Simulation summary

According to DFT-HSE06, MnSc₂O₄ in Fd3̄m has a total magnetic moment per atom of 0.00 μ_B/atom.